Formula; System; Method; Remark; Result
oxygen vacancy near the a-SiO2/a-InGaZnO4 interface; 6.4 Å into the amorphous InGaZnO4 from interface 1, total charge 0, reaction: the O vacancy + H2 → 2 H on its cations; HSE06; "one path at one site in one model; not checked against measurements"; "energy of the transition state relative to the neutral site alone and H2 in the gas 1.59 eV; energy of the final state relative to the neutral site alone and H2 in the gas 0.27 eV"
antiparallel bilayer of SnS2 on ZrS2 in AbC CbA stacking; bottom-up stacking notation, uppercase anions, strained into a commensurate 1×1 cell; rev-vdW-DF2; "not checked against measurements; sensitive to the choice of valence shells"; "energy relative to AbC AcB stacking 75.54 meV per unit cell; interlayer spacing between the facing atomic planes 3.539 Å"
β-Si3N4(0001) with 6.0 OH and 6.0 NH per nm²; reaction OH* + BuSH → SBu* + H2O (BuSH = butanethiol), 1.50 nm² cell, gas at 10 Pa; transition-state theory on optB88-vdW//r²SCAN+rVV10; "r2SCAN+rVV10 missed its lab check on sticking probabilities; the slab has a lower form"; "log10 of the net rate per site in s⁻¹, ignoring competing reactions (150 °C) -22.5; log10 of the net rate per site in s⁻¹, ignoring competing reactions (250 °C) -18.5; log10 of the net rate per site in s⁻¹, ignoring competing reactions (350 °C) -15.8; log10 of the net rate per site in s⁻¹, ignoring competing reactions (450 °C) -13.9"
bare TiN(100); "surface Ti atom (bonded to 5 N, and to Sn of the adsorbate; 0.1 Å below the adsorbate-free surface's top heavy atom) beside reacted Sn(NMe2)4 (split into C6H18N3Sn (on Ti) and C2H6N (on Ti)), coverage 0.86 per nm²"; r²SCAN+rVV10; other products may be lower; "shortest bond length Ti-N 2.05 Å; longest bond length Ti-N 2.17 Å; bond length Ti-Sn (to the adsorbate) 2.82 Å"